Calculated properties

Crystal; System; Functional; Remark; Result
low-density a-InGaZnO₄ model with ρ = 4.75 g·cm⁻³; "O atom (of a hydroxyl; neighbours Ga at 1.96 Å (which has 4 O), In at 2.20 Å (6 O), In at 2.49 Å (6 O); H at 0.982 Å; 0.98 Å from the defect) at interstitial H (charge +1; as a hydroxyl; nearest metals Zn at 2.4 Å, Ga at 2.5 Å, Ga at 2.6 Å, In at 2.8 Å and In at 3.0 Å)"; r2SCAN meta-GGA; "such values missed their lab check; a learned potential made the glass; includes a lasting rearrangement of the glass"; "electric quadrupole coupling constant C_Q of the O-17 nucleus -5.20 MHz; η (EFG) 0.71"
amorphous In-Ga-Zn-O (In:Ga:Zn = 1:1:2); "O atom (bonded to 2 In and 1 Zn; 3.58 Å from the defect) at an O vacancy holding one H (charge +1; as H on metal; the missing O was bonded to 1 Ga and 2 Zn; nearest metals Zn at 1.7 Å, Zn at 1.8 Å, Ga at 2.6 Å, Zn at 3.1 Å and Ga at 3.2 Å)"; LAK on r2SCAN geometries; "such values missed their lab check; a learned potential made the glass"; electric quadrupole coupling constant C_Q of the O-17 nucleus 4.84 MHz
non-crystalline In-Zn oxide of metal composition In:Zn = 1:3; O atom (bonded to 1 In and 3 Zn at 1.96 to 2.43 Å), defect-free, melt-quenched sample 3; HSE06 on r2SCAN geometries; "such values missed their lab check; a learned potential made the glass; the sign means little, as η is near 1"; electric quadrupole coupling constant C_Q of the O-17 nucleus -3.76 MHz
amorphous In-Ga-Zn-O (In:Ga:Zn = 4:1:1); "O atom (bonded to 3 In; 3.66 Å from the defect) at an O vacancy (charge +2; the missing O was bonded to 4 In; nearest metals In at 2.2 Å, In at 2.2 Å, In at 2.7 Å, In at 3.4 Å and In at 3.7 Å)"; r2SCAN meta-GGA; "such values missed their lab check; a learned potential made the glass; includes a lasting rearrangement of the glass"; "electric quadrupole coupling constant C_Q of the O-17 nucleus 4.36 MHz; η (EFG) 0.49"
non-crystalline In-Ga oxide of metal composition In:Ga = 3:1; "O atom (bonded to 4 In; 2.99 Å from the defect) at an O vacancy (charge 0; the missing O was bonded to 3 In; nearest metals In at 1.7 Å, In at 2.0 Å, In at 2.1 Å, In at 3.7 Å and In at 3.7 Å)"; LAK on r2SCAN geometries; "such values missed their lab check; a learned potential made the glass; the structure isn't a minimum in HSE06; it may ionize in a larger cell"; electric quadrupole coupling constant C_Q of the O-17 nucleus 2.89 MHz
amorphous In-Ga-Zn oxide (In:Ga:Zn = 4:2:3); "O atom (of a hydroxyl; neighbours Zn at 2.09 Å (which has 5 O), In at 2.18 Å (6 O), In at 2.34 Å (6 O); H at 0.994 Å; 0.99 Å from the defect) at interstitial H (charge +1; as a hydroxyl; nearest metals Zn at 2.3 Å, In at 2.6 Å, In at 2.6 Å, Zn at 2.6 Å and In at 3.0 Å)"; r2SCAN meta-GGA; "such values missed their lab check; a learned potential made the glass; the structure isn't a minimum in HSE06; includes a lasting rearrangement of the glass"; "electric quadrupole coupling constant C_Q of the O-17 nucleus -4.65 MHz; η (EFG) 0.29"
amorphous In-Ga-Zn-O (In:Ga:Zn = 3:2:1); "O atom (bonded to 1 In, 1 Ga and 1 Zn; 2.80 Å from the defect) at interstitial H (charge -1; as a hydroxyl; nearest metals Zn at 2.3 Å, Ga at 2.5 Å, In at 2.7 Å, In at 2.7 Å and In at 2.7 Å)"; LAK on r2SCAN geometries; "such values missed their lab check; a learned potential made the glass; it may ionize in a larger cell; metals trap two of the electrons, and in HSE06 such forms are almost never as stable as charge +1; includes a lasting rearrangement of the glass"; electric quadrupole coupling constant C_Q of the O-17 nucleus 4.31 MHz
amorphous In-Ga-Zn-O (In:Ga:Zn = 2:1:1); O atom (bonded to 1 In, 1 Ga and 1 Zn at 1.86 to 2.18 Å), defect-free, melt-quenched sample 1; r2SCAN meta-GGA; "such values missed their lab check; a learned potential made the glass"; "electric quadrupole coupling constant C_Q of the O-17 nucleus 4.66 MHz; η (EFG) 0.77"